First-principles data

HSE06 run on Fr4AuCl3 in Cmmm finished: calculated maximum bandgap in the neighbourhood of the Fermi energy = 3.631 eV, calculated highest occupied to lowest unoccupied eigenvalue gap = 3.631 eV
AK13 run on PtS in P42/m, Al substituting for Pt (site 3 of 3), 1 in 16 finished: calculated maximum bandgap in the neighbourhood of the Fermi energy = 0.544 eV, calculated highest occupied to lowest unoccupied eigenvalue gap = 0.000 eV; vs lab value: undoped PtS (P42/mmc): band gap = 0.64 eV (thermal gap)
r2SCAN run on InNbO4 in C2/m, Lu substituting for In, 1 in 6 finished: calculated maximum bandgap in the neighbourhood of the Fermi energy = 3.967 eV, calculated highest occupied to lowest unoccupied eigenvalue gap = 3.967 eV
r2SCAN run on delafossite YCuO2 in R-3m, Hg substituting for Cu, 1 in 7 (remark: doubtful) finished: calculated maximum bandgap in the neighbourhood of the Fermi energy = 1.024 eV; vs lab value: undoped YCuO2 (phase not stated): optical gap = 3.5 eV
N12-SX run on NaGaAs in C2/m, neutral Ga on the As site, 36-atom cell (remark: doubtful: the k-mesh, or the interpolation on it, may be too coarse) finished: calculated maximum bandgap in the neighbourhood of the Fermi energy = 0.269 eV, calculated highest occupied to lowest unoccupied eigenvalue gap = 0.269 eV, total magnetic moment per cell = 2 Bohr magnetons, largest on-site spin moment = 0.245 Bohr magnetons
HSE06 run on RbLiTeCl6 in P312 finished: calculated maximum bandgap in the neighbourhood of the Fermi energy = 3.900 eV, calculated highest occupied to lowest unoccupied eigenvalue gap = 3.900 eV
PBEsol0 run on GaB2P3 in Cm finished: calculated maximum bandgap in the neighbourhood of the Fermi energy = 1.676 eV, calculated highest occupied to lowest unoccupied eigenvalue gap = 1.676 eV
r2SCAN run on ordered Zr0.5Ti0.5I2, 2D sheet (remark: doubtful: the cells may be in different spin or electronic states, so their differences needn't come from the stated change) finished: calculated maximum bandgap in the neighbourhood of the Fermi energy = 0.332 eV